Compound, Case, Theory, Remark, Result
"zb-Al0.75Sc0.25N:Ca,Si with Ca on 2.08% and Si on 2.08% of cation sites", "stress-free, Al34Sc12SiCaN48 SQS supercell, one configuration", r2SCAN meta-GGA, not checked against measurements, lattice constant a 4.509 Å
zircon-type ZrSiO4, "nearest-neighbor V_Zr–P_Si pair, charge -1, C1 symmetry, further mode above the host's phonon bands: the only one, largest on an O with 1 Si and 1 Zr as neighbours", r2SCAN meta-GGA, -, harmonic wavenumber 1168 cm-1
Ru(0001) with one hcp-bound O atom per four top-layer Ru atoms (2×2 periodicity), "surface O atom (bonded to 3 Ru, and to Si of the adsorbate; 0.1 Å above the adsorbate-free surface's top heavy atom) beside intact adsorbed SiI4, coverage = 0.99/nm2", r2SCAN ΔSCF on r2SCAN+rVV10 geometries, "its lab check passed, but had no case like this; at best metastable, as a reacted form is lower", "core-level O 1s binding energy (from the Fermi level, calibrated to one measured line) 531.36 eV"
baddeleyite-type hafnium oxide, "nearest-neighbor S_O–Lu_Hf pair, charge -1, on the O site with 3 Hf at 2.04 to 2.14 Å, atom: Lu with 6 O at 2.14 to 2.33 Å and 1 S at 2.63 Å, part of the defect", r2SCAN ΔSCF, "such values missed their lab check, which had only other elements", core-level Lu 4d binding-energy shift (relative to Lu on Hf's site at charge -1) 0.14 eV; initial-state part of the Lu 4d shift (relative to Lu on Hf's site at charge -1) 0.27 eV; final-state (screening) part of the Lu 4d shift (relative to Lu on Hf's site at charge -1) -0.13 eV
abstraction reaction B(CH3)3 + NH2 → B(CH2)(CH3)2 + NH3 in the gas phase, -, PW6B95-D3(BJ)//ωB97X-D3(BJ), the same calculation in ωB97M-V missed its lab check on activation energies, "activation enthalpy at 298 K (from separated reactants, doublet path) 15.3 kJ/mol"
amorphous In-Ga-Zn-O (In:Ga:Zn = 2:3:1), "Ga atom (bonded to 6 O; to 4 O without the defect; 2.60 Å from the defect) at interstitial H (charge -1; as a hydroxyl; nearest metals Zn at 2.3 Å, Zn at 2.4 Å, In at 2.6 Å, Ga at 2.6 Å and Ga at 2.7 Å)", HSE06 on r2SCAN geometries, "such values missed their lab check; a learned potential made the glass; metals trap two of the electrons, and in HSE06 such forms are almost never as stable as charge +1; includes a lasting rearrangement of the glass", quadrupole coupling C_Q of ⁷¹Ga -9.3 MHz
surface reaction Si2Cl6* → SiCl2SiCl3* + Cl* over Si-terminated Mo3Si(110) with a preadsorbed Cl density of 7.4 per nm², in-plane cell area 1.35 nm², harmonic transition-state theory on optB88-vdW//rev-vdW-DF2, "the same calculation in rev-vdW-DF2 missed its lab check on clean surfaces' barriers; the barrier may be too high, as the path starts above the reactants' lowest state; the layer rearranges into a higher form than its reference, and a lower one may exist; may be too fast, as any rise to the separated fragments isn't counted", "log10 of the forward rate constant in s⁻¹ (200 °C) -12.1; log10 of the forward rate constant in s⁻¹ (300 °C) -8.0; log10 of the forward rate constant in s⁻¹ (400 °C) -5.1; log10 of the reaction probability per collision from the gas (300 °C, if the layer doesn't block it) -19.7"
amorphous In-Zn oxide (In:Zn = 1:5), "O atom (neighbours Zn at 2.00 Å (which has 5 O), Zn at 2.01 Å (4 O), In at 2.03 Å (4 O), Zn at 2.08 Å (4 O)), defect-free, quenched sample 6", HSE06 ΔSCF on r2SCAN geometries, not checked against measurements; a learned potential made the glass, core-level O 1s binding-energy shift (relative to its element's mean in the defect-free film) 0.10 eV